First-principles data

At the optB88-vdW//rev-vdW-DF2 level, the reaction MoCl5* → MoCl4* + Cl* on Mo(110) precovered with 14.3 Al per nm² (1.12 nm² cell) (remark: the same calculation in rev-vdW-DF2 missed its lab check on clean surfaces' barriers; the clean surface's value is doubtful) shows a coverage-induced shift of the transition-state energy from its clean-surface value, both relative to the gas phase of 2.04 eV.
At the optB88-vdW//rev-vdW-DF2 level, the reaction Ru(C2H5)Cp(CO)2* → Ru(cyclo[CCHCHCHCH])(C2H5)(CO)2* + H* on Ru(10-15) precovered with 8.9 O per nm² (slab area 1.69 × 10⁻¹⁴ cm² per cell) (remark: the same calculation in rev-vdW-DF2 missed its lab check on clean surfaces' barriers; the layer has a lower arrangement that the search missed; the layer rearranges into a higher form than its reference, and a lower one may exist; the search may have missed a lower arrangement of the layer; it binds differently on the clean surface) shows a coverage-induced shift of the transition-state energy from its clean-surface value, both relative to the gas phase of 1.68 eV.
At the optB88-vdW//rev-vdW-DF2 level, the splitting of surface-bound NH3 into surface-bound NH2 and H on the iridium (111) surface already carrying 1.2 cyclopentadienyl ligands per square nanometer (slab area 1.61 × 10⁻¹⁴ cm² per cell) (remark: the same calculation in rev-vdW-DF2 missed its lab check on clean surfaces' barriers; the clean surface's cell may differ in width) shows a coverage-induced shift of the transition-state energy from its clean-surface value, both relative to the gas phase of 0.18 eV.